{"formula": "(10-10)-oriented GaN whose outermost Ga atoms each carry one NH2 and whose outermost N atoms each carry one H", "case": "Br atom (no bond to the surface; accepting 5 H bonds from N) of reacted HBr (split into Br (with no bond to the surface) and H (on N)), adsorbed at a surface density of 1.01 × 10¹⁴ per cm²", "xc": "r²SCAN on r²SCAN+rVV10 geometries", "remark": "other products may be lower", "atoms-in-molecules (AIM) charge on Br in the ground state [e]": -0.76, "Bader charge of Br with the core hole (hole charge included) [e]": 0.04, "Bader electron gain ΔN of the adsorbate in response to core ionization (overestimates the transferred charge)": 0.21}
{"formula": "zinc-blende CdTe", "sg": "F-43m", "case": "Br on Te's site next to a vacancy of Cd, charge -1, atom: Br with 3 Cd at 2.84 Å, part of the defect", "xc": "r2SCAN", "QTAIM atomic charge of Br in the ground state [e]": -0.59}
{"formula": "VSi2", "sg": "P6222", "case": "Br migration by the interstitial mechanism, at rest Br takes a site of Si and pushes that atom out, at the highest saddle for diffusion in three dimensions, Br next to 2 V and 6 Si, host Si displaced off the lattice sites", "xc": "r2SCAN", "Br Bader charge [e]": -1.08, "Bader atomic volume of bromine [Å³]": 16.6}